Task: estimate the r²SCAN shifted to the HSE06 gap result for Li2NbO3 in C2/m.
Answer: calculated onset energy in excess of the band gap Eg 0.48 eV, lowest photon energy with direct absorption coefficient α_dir ≥ 10 μm⁻¹ 2.15 eV, 589 nm absorption coefficient due to k-conserving transitions 0.00 per μm and ideal solar conversion efficiency of a 0.5 micron thick PV cell without phonon-assisted absorption 14.0 %

Q: What does r²SCAN+rVV10 give for C2H9GaN2 in Cc?
A: The CBM effective mass is 2.00 mₑ.

Task: estimate the r2SCAN meta-GGA result for Ti4IrAl in C2/m.
Answer: real permittivity ε′ at 633 nm 2.4 and imaginary part of the dielectric function at 633 nm 29

Task: estimate the r2SCAN meta-GGA result for Ti5Au6Zn in Immm.
Answer: heat of formation -0.4 eV per atom

Q: What does r2SCAN meta-GGA give for Sc5Zn3 in P4/mmm?
A: The ωp is 2.88 eV, the RMS Fermi velocity is 3.15 ×10⁵ m/s, the figure of merit ρ0λ is 19.8 ×10⁻¹⁶ Ω m², the minimum unscreened plasma frequency is 0.88 eV, the plasma frequency along the direction where it is highest is 3.48 eV and the ρλ along the most favorable axis is 13.8 ×10⁻¹⁶ Ω m².

Task: estimate the HSE06 hybrid DFT result for K2Cd2PuTe4 in C2/m.
Answer: calculated band gap 0.5 eV

Q: What does r2SCAN meta-GGA give for Ca5MgAg6 in Immm?
A: The N(EF) is 0.59 per eV per atom.

Q: What does r2SCAN meta-GGA give for LaTi4Se8 in R-3m?
A: The N(EF) is 0.53 per eV per atom.

Q: What does r²SCAN+rVV10 shifted to the HSE06 gap give for C6H6NO8PrS in P-1?
A: The refractive index at 589 nm for light polarized at 19° to a is 1.62, the index of refraction at 6° to the b-axis for a wavelength of 589 nm is 1.81 and the refractive index at 589 nm at 20° to the c axis is 2.03.

Task: estimate the r2SCAN meta-GGA result for LaYB12 in Fm-3m.
Answer: smallest boron–boron separation d_min 1.64 Å, La–B nearest-neighbor distance 3.03 Å and Y–B nearest-neighbor distance 3.03 Å

Task: estimate the r²SCAN+rVV10 result for BiAsSe3 in P21/m.
Answer: hole effective mass mh* at 9° from the (001) normal 0.39 mₑ, effective mass of holes in the b direction 0.66 mₑ and valence-band hole effective mass at an angle of 9° to a 2.3 mₑ

Task: estimate the r2SCAN meta-GGA result for Ag3Au2Ge in Imma.
Answer: mean Bader charge on silver atoms 0.14 e, mean Bader charge on gold atoms -0.36 e and mean Bader charge on germanium atoms 0.31 e